* B4C (boron carbide) [No. 8], Se incorporated on the C sublattice, Wyckoff 2a site, 6-fold coordinated by B, mean neighbour distance 1.74 Å: HSE06 r_min(Se–B), charge state q = +2 1.89 Å, selenium displacement from the lattice site in the +2 charge state 0.16 Å, r_min(Se–B), charge state q = 0 1.87 Å, selenium displacement from the lattice site in the 0 charge state 0.58 Å, r_min(Se–B), charge state q = -2 1.91 Å, selenium displacement from the lattice site in the -2 charge state 0.77 Å